Computed values

Task: estimate the r2SCAN result for AlFe3Mg2 (space group No. 166).
Answer: net spin moment 0.00 μB/atom

Task: estimate the r2SCAN result for La3ZnO (space group Cmcm) (spin-orbit: if heavy).
Answer: logarithmic average phonon frequency ω_log in r2SCAN, including any spin-orbit correction 8.8 meV, defect-free London length λL calculated with r2SCAN, including the spin-orbit correction if any 90 nm, clean-limit coherence length (r2SCAN, with any SOC correction) 97 nm, relative width of the superconducting gap distribution on the Fermi surface in r2SCAN, with any spin-orbit coupling correction 41 % and λep⟨(ħω)²⟩ in r²SCAN, including any correction for spin–orbit coupling 106 meV²

Task: estimate the Boltzmann equation in r2SCAN, with P's mass set to 74.9 result for PTl (space group No. 216) (temperature: 300, mass of: P, mass: 74.9).
Answer: average phonon linewidth-to-frequency ratio at room temperature from the r2SCAN Boltzmann transport equation with the mass of one element modified 0.50 %, share of κ_lat due to interband phonon tunnelling at room temperature (r2SCAN, Boltzmann equation, mass substitution on one element) 1.00 %, Γ_4ph/Γ_total of heat-carrying phonons at room temperature (r2SCAN, BTE, mass of one element changed) 46.0 % and Λ50 at room temperature (phonon BTE, r2SCAN, mass of one element changed) 273.3 nm

Task: estimate the r2SCAN result for the (10-2) surface plane of Bi4O18Sr2Ti5 (space group No. 1).
Answer: E_surf 1.12 J m⁻²

Task: estimate the r2SCAN+rVV10 result for Bi2Pd3Te2 (space group No. 12).
Answer: average volume per atom 23.5 Å3/atom

Q: What does HSE06 give for benitoite-type BaO9Si3Ti?
A: The theoretical band gap is 5.04 eV.

Task: estimate the r2SCAN result for Ag2FeGeSe4 (space group No. 31).
Answer: bulk elastic modulus 53 GPa

Task: estimate the HSE06 result for inverse spinel Zn2SnO4 (space group Imma).
Answer: theoretical direct gap Eg^dir 2.86 eV, theoretical E_gap with SO coupling 2.86 eV, crystallographic density Dx 6.39 g/cc and energy above the convex hull of competing phases 19 meV/atom
In experiments on Zn2SnO4 (spinel, Fd-3m), the density is 6.393 g/cm³ (X-ray density).

Task: estimate the r2SCAN result for CaPd8 (space group No. 139).
Answer: r2SCAN resistivity of a square wire of width 8 nm at room temperature, including any spin-orbit correction 27.9 μΩ·cm, electron mean free time in the Drude model at room temperature 14.2 fs, r2SCAN Ziman electron-phonon resistivity at 77 K, SOC-corrected where applicable 2.88 μΩ·cm, ħω_p (r²SCAN) 4.70 eV, phonon-limited TCR at room temperature (r2SCAN, including any SOC correction) 0.351 % per K and r2SCAN electrical resistivity anisotropy ratio (max/min, including any SOC correction) 1.12

Q: What does r2SCAN give for Fe5Si3Y (space group No. 123)?
A: The maximum on-site magnetic moment is 2.63 Bohr magnetons, the net magnetization is 1.15 T, the unsigned degree of spin polarisation at EF is 20 % and the energy gain of the FM state over the most stable alternative spin configuration is 20 meV per magnetic atom.

Q: What does r2SCAN give for rhombohedral FLaO?
A: The net spin moment is 0.00 μB/atom.

Q: What does r2SCAN, intrinsic part, bands filled at 300 K give for As3SiZr2 (space group No. 115)?
A: The spin Hall conductivity (r2SCAN) is -162 ħ/e S/cm.

Q: What does r2SCAN+U give for garnet-type Fe2Ge3Mn3O12?
A: The net spin moment is 0.25 μB/atom.

Task: estimate the r2SCAN+rVV10 result for BaCu2O2 (space group No. 141).
Answer: maximum acousto-optical figure of merit n⁶p²/(ρv³) for longitudinal sound waves 13.70 10⁻¹⁵ s³/kg, largest Brillouin scattering figure of merit n⁷p²/ρv 442.8 10⁻⁹ m² s/kg, dn_avg/dP 9.26 10⁻³ per GPa and maximum stress-optic coefficient 12.9 per TPa

Q: What does r2SCAN+rVV10 give for the (010) surface plane of HfRb2S4 (space group No. 61)?
A: The E_vac − E_VBM is 4.53 eV.

Q: What does r2SCAN+rVV10 give for NaCl-type GaTe?
A: The net spin moment is 0.00 μB/atom.

Q: What does HSE06 give for rock-salt YN (space group Fm-3m)?
A: The theoretical band gap is 1.08 eV.
As measured, it has a band gap of 1.5 eV.

Task: estimate the HSE06 result for Ba3F3N (space group No. 11).
Answer: theoretical band gap 2.28 eV

Task: estimate the r2SCAN result for the (331) surface plane of NbRh7 (space group No. 225).
Answer: E_surf 2.55 J m⁻²

Task: estimate the r2SCAN result for Ca3Ti2O7 (space group I4/mmm).
Answer: formation energy -3.37 eV atom⁻¹
As measured, Ca3Ti2O7 (Cmc21) has a formation enthalpy of -4004 kJ/mol, or -3.4582 eV/atom (298 K).

Task: estimate the HSE06 result for InNaO6Si2 pyroxene.
Answer: theoretical band gap 5.66 eV

Task: estimate the r2SCAN result for BeTe4Zn3 (space group No. 215).
Answer: net spin moment 0.00 μB/atom

Task: estimate the r2SCAN result for Ag5S6Sr2Y (space group No. 12).
Answer: average volume per atom 22.1 Å3/atom

Task: estimate the r2SCAN result for N8Sc7Zr (space group No. 225).
Answer: formation energy -2.18 eV atom⁻¹